formula	space group	system	theory	result
monoclinic ferrous niobate (FeNb₂O₆)	C2/m	(001) surface, film 6.0 angstroms in thickness	DFT (r2SCAN)	conduction band minimum below the vacuum level 2.7 eV
Hf₂TiS₄Se₂	-	neutral S vacancy (V_S) (next to 3 Hf) in a sheet, 27-atom simulation cell	DFT (r2SCAN)	thickness between the outermost atoms 3.306 Å; average outward displacement of the defect's nearest neighbors 0.341 Å; greatest distance moved by any host atom 0.378 Å